{"formula": "Cs2GeCS", "sg": "P-6m2", "xc": "PET-OMAD-S (machine-learned potential)", "average volume per atom [Å³ per atom]": 25.5}
{"formula": "Ba3Si4", "sg": "P42/mnm", "case": "La substituting for Ba (site 2 of 3), 1 in 12", "xc": "PBEsol", "substitutional energy [eV]": -0.62}
{"formula": "HfTaNbC3 (hafnium tantalum niobium carbide)", "sg": "I4mm", "xc": "r2SCAN+D3(BJ)", "density of electronic states g(E) within roughly 0.4 eV on either side of the Fermi level [states/eV per atom]": 0.298}
{"formula": "YScGaN3 (yttrium scandium gallium nitride)", "sg": "P3m1", "case": "Pb_Sc center, site fraction 1/4", "xc": "LDA", "remark": "doubtful: it includes the strain energy of another functional's geometry", "substitutional energy [eV]": 7.35}
{"formula": "Sc3InN4 (scandium indium nitride)", "sg": "Pm-3m", "xc": "PET-MAD-S 1.6 (machine-learned potential)", "compression modulus [GPa]": 197}
{"formula": "HgZn3S4", "sg": "Pm", "case": "under +2% of biaxial strain in the (010) plane ({11-20} on the underlying hexagonal axes)", "xc": "HSE06", "calculated widest band gap in the vicinity of the Fermi level [eV]": 2.088, "calculated E_LUMO − E_HOMO [eV]": 2.088}
{"formula": "CoNi2Fe", "sg": "P4/mmm", "xc": "PET-OMat-S (machine-learned potential)", "speed of sound (shear waves, polycrystal) [km/s]": 3.238, "θ_D from elastic constants [K]": 483.5}
{"formula": "PbSnS2", "sg": "Amm2", "case": "neutral Pb vacancy, 24-atom cell, from the pure elements", "xc": "PET-OMat-S (machine-learned potential)", "defect formation enthalpy ΔH_f [eV]": 1.79}